According to AM05, a neutral Cu_i center in Sr4PbO5 [I4] (simulation box of 30 atoms) has a net spin magnetization integrated over the cell of 1.001 μ_B and a maximum site-projected spin moment of 0.351 μ_B.
At the PBEsol+SOC level, Ge substituting for Bi (site 2 of 2) in KNaBi2Ti4O12 [Amm2] (1 in 4) shows a net spin magnetization integrated over the cell of 0.998 μ_B, a maximum site-projected spin moment of 0.314 μ_B and a magnitude of the largest atomic orbital magnetic moment of 0.001 μ_B.
At the optB88-vdW level, Pb substituting for Al in K2AlH5 [P4/mmm] (1 in 4) (remark: doubtful: the moment doesn't fit the electron count, so bands are partly filled on this k-mesh) shows a net spin magnetization integrated over the cell of 0.556 μ_B and a maximum site-projected spin moment of 0.099 μ_B.
According to r2SCAN+rVV10, a neutral V_Cd center (site 4 of 5) in Cd5HgSeTe5 [P3m1] (simulation box of 36 atoms) (remark: doubtful) has a net spin magnetization integrated over the cell of 0.144 μ_B and a maximum site-projected spin moment of 0.021 μ_B.
At the TASK level, an As_S center (site 2 of 4) in RbIn5S8 [C2/m] (12.5% As substitution) (remark: doubtful: the moment doesn't fit the electron count, so bands are partly filled on this k-mesh) shows a net spin magnetization integrated over the cell of 0.714 μ_B and a maximum site-projected spin moment of 0.273 μ_B.
At the r2SCAN level, a neutral V_O center (3-fold site) in grattarolaite (Fe3PO7) (simulation box of 33 atoms) (remark: not the ground state) shows a net spin magnetization integrated over the cell of 43 μ_B and a maximum site-projected spin moment of 4.135 μ_B.
At the PBEsol level, a Mn_Cu center in stannite Cu2CdSnTe4 (6.25% Mn substitution) (remark: doubtful: the moment doesn't fit the electron count, so bands are partly filled on this k-mesh) shows a net spin magnetization integrated over the cell of 4.75 μ_B and a maximum site-projected spin moment of 4.091 μ_B.
According to LDA, a neutral V_P center (site 3 of 4) in CdAl4P4Se [R3m] (simulation box of 40 atoms) (remark: doubtful: the moment doesn't fit the electron count, so bands are partly filled on this k-mesh) has a net spin magnetization integrated over the cell of 0.556 μ_B and a maximum site-projected spin moment of 0.033 μ_B.
At the PBEsol level, a Ge_O center (next to 1 Zr) in K2NiF4-type Ba2ZrO4 (1/20 substitution) shows a net spin magnetization integrated over the cell of 2 μ_B and a maximum site-projected spin moment of 0.829 μ_B.
At the PBEsol level, In substituting for Ge in GeS2 [I-42d] (1 in 16) (remark: doubtful: the moment doesn't fit the electron count, so bands are partly filled on this k-mesh) shows a net spin magnetization integrated over the cell of 0.750 μ_B and a maximum site-projected spin moment of 0.056 μ_B.
According to r2SCAN+rVV10, a Co_Ga center in zinc blende gallium(III) phosphide (1/27 substitution) has a net spin magnetization integrated over the cell of 2 μ_B and a maximum site-projected spin moment of 1.835 μ_B.
At the r2SCAN+rVV10 level, Si substituting for As in AsOF [Cc] (1 in 12) shows a net spin magnetization integrated over the cell of 1 μ_B.
At the PBEsol level, an Ir_Nb center in orthorhombic potassium niobium oxide (1/6 substitution) shows a net spin magnetization integrated over the cell of 2 μ_B and a maximum site-projected spin moment of 0.812 μ_B.
According to HSE06, a Co_Ti center (site 2 of 3) in titanium sesquisulfide (Ti2S3) [R-3] (1/12 substitution) (remark: doubtful) has a net spin magnetization integrated over the cell of 1 μ_B.
According to PBEsol, Zn13Fe2S6Se9 [P1] (dopants on mutually distant sites) has a net spin magnetization integrated over the cell of 8 μ_B and a maximum site-projected spin moment of 3.147 μ_B.
At the MS-B86bl level, Au substituting for Al in AlN [F-43m] (1 in 16) shows a net spin magnetization integrated over the cell of 2 μ_B and a maximum site-projected spin moment of 0.463 μ_B.
At the LDA level, a C_N center (site 2 of 4) in ScGa3Al2N6 [R3] (1/24 substitution) shows a net spin magnetization integrated over the cell of 1 μ_B and a maximum site-projected spin moment of 0.445 μ_B.
At the PBEsol level, a Ru_Si center in cubic monocalcium silicate perovskite [Pm-3m] (1/7 substitution) shows a net spin magnetization integrated over the cell of 2 μ_B and a maximum site-projected spin moment of 1.064 μ_B.
According to r2SCAN, As substituting for Se (site 7 of 7) in Mg3Zn4Se7 [R3m] (1 in 21) has a net spin magnetization integrated over the cell of 1 μ_B and a maximum site-projected spin moment of 0.421 μ_B.
At the r2SCAN+rVV10 level, Sn substituting for V in Rb2CuVS4 [Fddd] (1 in 4) shows a net spin magnetization integrated over the cell of 0.998 μ_B and a maximum site-projected spin moment of 0.182 μ_B.
According to r2SCAN+rVV10, Se substituting for Br (site 2 of 2) in ScTl2InBr6 [R3] (1 in 18) has a net spin magnetization integrated over the cell of 1 μ_B and a maximum site-projected spin moment of 0.254 μ_B.
According to r2SCAN, a Ba_La center in Mg2LaNbN4 [Pmn2_1] (1/4 substitution) has a net spin magnetization integrated over the cell of 1 μ_B and a maximum site-projected spin moment of 0.246 μ_B.
According to BEEF-vdW, a Sb_Te center in KAuTe2 [P4/mbm] (1/16 substitution) has a net spin magnetization integrated over the cell of 1 μ_B and a maximum site-projected spin moment of 0.249 μ_B.
According to r2SCAN+D3(BJ), a Ti_Y center (site 2 of 2) in CaY2ZrO6 [R3] (1/8 substitution) has a net spin magnetization integrated over the cell of 1 μ_B and a maximum site-projected spin moment of 0.676 μ_B.